Calculations on AuPtMg4 in P4/mmm, #123 with r2SCAN meta-GGA yield a wavelength of the dip in reflectivity of 550 nm and a R_min at the reflectivity dip of 73 %. With r2SCAN meta-GGA, we obtain for AlHoGe in Cmcm, #63 a wavelength of the dip in reflectivity of 520 nm and a R_min at the reflectivity dip of 51 %. With r2SCAN meta-GGA, we obtain for Rh3SrSi7 in R-3c, #167 a wavelength of the dip in reflectivity of 580 nm and a R_min at the reflectivity dip of 44 %. Calculations on Al4Pd2Y in Pnma, #62 with r2SCAN meta-GGA yield a wavelength of the dip in reflectivity of 480 nm and a R_min at the reflectivity dip of 44 %. With r²SCAN+rVV10, we obtain for La6AsS5 in C2/m, #12 a wavelength of the dip in reflectivity of 560 nm and a R_min at the reflectivity dip of 9 %. Calculations on SrRuO3 in P63/mmc with r2SCAN meta-GGA yield a wavelength of the dip in reflectivity of 470 nm and a R_min at the reflectivity dip of 13 %. With r2SCAN meta-GGA, we obtain for ScRh2Sn2 in Pmmn a wavelength of the dip in reflectivity of 440 nm and a R_min at the reflectivity dip of 42 %. With r2SCAN meta-GGA, we obtain for RhY2Si3 in Fmmm, #69 a wavelength of the dip in reflectivity of 500 nm and a R_min at the reflectivity dip of 42 %.